Calculated properties

We ran r2SCAN+rVV10 on tetragonal Ag2Cl4Sn (I41/amd, no. 141) and found that its density of states effective mass for electrons is 1.3 m0, its effective DOS N_c (T = 300 K) is 3.7e+19 per cm³, its energy difference between the first and second conduction bands is 1.25 eV, its hole eff. mass is 2.2 m0, its valence band DOS mass is 8.6 m0 and its effective density of states in the valence band at 300 K is 6.3e+20 per cm³.

When tetragonal C2AS (Ca2Al2SiO7) (P-421m, no. 113) is calculated with DFT (r2SCAN), the density of states effective mass for electrons is 0.47 m0, the effective DOS N_c (T = 300 K) is 8.1e+18 per cm³, the energy difference between the first and second conduction bands is 1.68 eV, the hole eff. mass is 5.3 m0, the valence band DOS mass is 5.1 m0 and the effective density of states in the valence band at 300 K is 2.9e+20 per cm³.

We ran DFT (r2SCAN) on orthorhombic Ca3S7Sn2 (Pbam, no. 55) and found that its density of states effective mass for electrons is 0.22 m0, its effective DOS N_c (T = 300 K) is 2.6e+18 per cm³, its energy difference between the first and second conduction bands is 1.06 eV, its hole eff. mass is 1.0 m0, its valence band DOS mass is 3.4 m0 and its effective density of states in the valence band at 300 K is 1.6e+20 per cm³.

We ran r2SCAN+U on orthorhombic F8Rb3W (Cmc21, no. 36) and found that its density of states effective mass for electrons is 20 m0, its effective DOS N_c (T = 300 K) is 2.2e+21 per cm³, its energy difference from the first conduction band to the next with the same spin is 0.00 eV, its absolute energy difference between the majority- and minority-spin conduction band edges is 0.59 eV, its valence band DOS mass is 13 m0 and its effective density of states in the valence band at 300 K is 1.2e+21 per cm³.

When La2Mn3Sb3O14 (C2/m) is calculated with r2SCAN+U, the density of states effective mass for electrons is 2.2 m0, the effective DOS N_c (T = 300 K) is 8e+19 per cm³, the energy difference from the first conduction band to the next with the same spin is 1.57 eV, the absolute energy difference between the majority- and minority-spin conduction band edges is 0.52 eV, the hole eff. mass is 2.6 m0 and the valence band DOS mass is 1.8 m0.

When rhombohedral CeO4U (R-3m, no. 166) is calculated with r2SCAN+U, the density of states effective mass for electrons is 5.0 m0, the effective DOS N_c (T = 300 K) is 2.8e+20 per cm³, the energy difference from the first conduction band to the next with the same spin is 0.05 eV, the hole eff. mass is 5.9 m0, the valence band DOS mass is 11 m0 and the effective density of states in the valence band at 300 K is 9.1e+20 per cm³.

We ran r2SCAN+rVV10 on CsTl2PaBr8 (P2/m) and found that its density of states effective mass for electrons is 24 m0, its effective DOS N_c (T = 300 K) is 3e+21 per cm³, its energy difference between the first and second conduction bands is 0.17 eV, its hole eff. mass is 4.2 m0, its valence band DOS mass is 6.3 m0 and its effective density of states in the valence band at 300 K is 4e+20 per cm³.

We ran r2SCAN+U+rVV10 on trigonal Cl6KMnRb (P312, no. 149) and found that its density of states effective mass for electrons is 8.4 m0, its effective DOS N_c (T = 300 K) is 6.1e+20 per cm³, its energy difference from the first conduction band to the next with the same spin is 0.00 eV, its absolute energy difference between the majority- and minority-spin conduction band edges is 1.75 eV, its hole eff. mass is 27 m0 and its valence band DOS mass is 23 m0.

When trigonal Mn2O6Pt (P321, no. 150) is calculated with r2SCAN+U, the density of states effective mass for electrons is 2.2 m0, the effective DOS N_c (T = 300 K) is 8.4e+19 per cm³, the energy difference from the first conduction band to the next with the same spin is 0.05 eV, the absolute energy difference between the majority- and minority-spin conduction band edges is 0.23 eV, the hole eff. mass is 6.1 m0 and the valence band DOS mass is 6.0 m0.

When triclinic FeMgO14P4V (P1, no. 1) is calculated with r2SCAN+U, the density of states effective mass for electrons is 29 m0, the effective DOS N_c (T = 300 K) is 4e+21 per cm³, the energy difference from the first conduction band to the next with the same spin is 0.02 eV, the valence band DOS mass is 21 m0, the effective density of states in the valence band at 300 K is 2.5e+21 per cm³ and the ΔE to next VB (same spin) is 0.02 eV.

We ran r2SCAN+rVV10 on monoclinic C3H5N5 (P21/c, no. 14) and found that its density of states effective mass for electrons is 7.1 m0, its effective DOS N_c (T = 300 K) is 4.8e+20 per cm³, its energy difference between the first and second conduction bands is 0.00 eV, its hole eff. mass is 6.5 m0, its valence band DOS mass is 6.9 m0 and its effective density of states in the valence band at 300 K is 4.5e+20 per cm³.

We ran r2SCAN+rVV10 on tetragonal Li2NbRbS4 (I-42m, no. 121) and found that its density of states effective mass for electrons is 1.8 m0, its effective DOS N_c (T = 300 K) is 6.1e+19 per cm³, its energy difference between the first and second conduction bands is 0.16 eV, its hole eff. mass is 2.0 m0, its valence band DOS mass is 4.2 m0 and its effective density of states in the valence band at 300 K is 2.2e+20 per cm³.

When TlCoCl3 (P63/mmc) is calculated with r2SCAN+U, the density of states effective mass for electrons is 20 m0, the effective DOS N_c (T = 300 K) is 2.3e+21 per cm³, the energy difference from the first conduction band to the next with the same spin is 0.00 eV, the hole eff. mass is 5.6 m0, the valence band DOS mass is 8.8 m0 and the effective density of states in the valence band at 300 K is 6.6e+20 per cm³.

When orthorhombic BaCl8In2Pa (Pmmm, no. 47) is calculated with r2SCAN+rVV10, the density of states effective mass for electrons is 14 m0, the effective DOS N_c (T = 300 K) is 1.3e+21 per cm³, the energy difference from the first conduction band to the next with the same spin is 0.06 eV, the hole eff. mass is 47 m0, the valence band DOS mass is 15 m0 and the effective density of states in the valence band at 300 K is 1.5e+21 per cm³.

We ran DFT (r2SCAN) on CaYAuS3 (Cmcm) and found that its density of states effective mass for electrons is 0.80 m0, its effective DOS N_c (T = 300 K) is 1.8e+19 per cm³, its energy difference between the first and second conduction bands is 0.07 eV, its hole eff. mass is 0.95 m0, its valence band DOS mass is 1.2 m0 and its effective density of states in the valence band at 300 K is 3.1e+19 per cm³.

We ran DFT (r2SCAN) on Na2MgRhF8 (Cmmm) and found that its density of states effective mass for electrons is 16 m0, its effective DOS N_c (T = 300 K) is 1.6e+21 per cm³, its energy difference from the first conduction band to the next with the same spin is 2.31 eV, its absolute energy difference between the majority- and minority-spin conduction band edges is 2.03 eV, its hole eff. mass is 16 m0 and its valence band DOS mass is 8.5 m0.

When monoclinic Ba4Mn3CmO12 (C2/m, no. 12) is calculated with r2SCAN+U, the density of states effective mass for electrons is 15 m0, the effective DOS N_c (T = 300 K) is 1.5e+21 per cm³, the energy difference from the first conduction band to the next with the same spin is 1.65 eV, the hole eff. mass is 4.3 m0, the valence band DOS mass is 4.2 m0 and the effective density of states in the valence band at 300 K is 2.1e+20 per cm³.

When monoclinic K2Li2O4Pd (C2/m, no. 12) is calculated with DFT (r2SCAN), the density of states effective mass for electrons is 9.1 m0, the effective DOS N_c (T = 300 K) is 6.8e+20 per cm³, the energy difference between the first and second conduction bands is 0.96 eV, the hole eff. mass is 5.0 m0, the valence band DOS mass is 11 m0 and the effective density of states in the valence band at 300 K is 9e+20 per cm³.

We ran DFT (r2SCAN) on monoclinic F3NaPd (P21/m, no. 11) and found that its density of states effective mass for electrons is 5.1 m0, its effective DOS N_c (T = 300 K) is 2.8e+20 per cm³, its energy difference between the first and second conduction bands is 0.43 eV, its hole eff. mass is 2.2 m0, its valence band DOS mass is 3.4 m0 and its effective density of states in the valence band at 300 K is 1.6e+20 per cm³.

We ran r2SCAN+U+rVV10 on triclinic Cl8CrRbSn2 (P-1, no. 2) and found that its density of states effective mass for electrons is 10 m0, its effective DOS N_c (T = 300 K) is 8.1e+20 per cm³, its energy difference from the first conduction band to the next with the same spin is 0.10 eV, its hole eff. mass is 2.6 m0, its valence band DOS mass is 4.4 m0 and its effective density of states in the valence band at 300 K is 2.3e+20 per cm³.

We ran DFT (r2SCAN) on monoclinic Ca3O12Sn4Sr (Pm, no. 6) and found that its density of states effective mass for electrons is 0.41 m0, its effective DOS N_c (T = 300 K) is 6.5e+18 per cm³, its energy difference between the first and second conduction bands is 2.56 eV, its hole eff. mass is 3.6 m0, its valence band DOS mass is 4.0 m0 and its effective density of states in the valence band at 300 K is 2e+20 per cm³.

We ran r2SCAN+U on orthorhombic CrCsF6Sr (Imma, no. 74) and found that its density of states effective mass for electrons is 5.9 m0, its effective DOS N_c (T = 300 K) is 3.6e+20 per cm³, its energy difference from the first conduction band to the next with the same spin is 0.84 eV, its valence band DOS mass is 22 m0, its effective density of states in the valence band at 300 K is 2.7e+21 per cm³ and its ΔE to next VB (same spin) is 0.29 eV.

When rhombohedral Ba4Nb2O12Te (R3m, no. 160) is calculated with DFT (r2SCAN), the density of states effective mass for electrons is 2.1 m0, the effective DOS N_c (T = 300 K) is 7.9e+19 per cm³, the energy difference between the first and second conduction bands is 0.13 eV, the hole eff. mass is 5.1 m0, the valence band DOS mass is 12 m0 and the effective density of states in the valence band at 300 K is 1.1e+21 per cm³.

When BaMnO(BO3) (Pnma) is calculated with r2SCAN+U, the density of states effective mass for electrons is 3.1 m0, the effective DOS N_c (T = 300 K) is 1.4e+20 per cm³, the energy difference from the first conduction band to the next with the same spin is 0.03 eV, the absolute energy difference between the majority- and minority-spin conduction band edges is 1.29 eV, the hole eff. mass is 1.7 m0 and the valence band DOS mass is 1.2 m0.